Simulation summary

- (101)-oriented Zr2Ag surface (I4/mmm), top layer Zr, then Zr: DFT (r2SCAN) work function 3.52 eV
- β-Si3N4, migration of the chromium interstitial, charge state +2, unpaired electrons: 4: RPA+ on HSE06's orbitals (remark: this method missed its lab check) migration energy barrier in the [0 0 1] direction 0.38 eV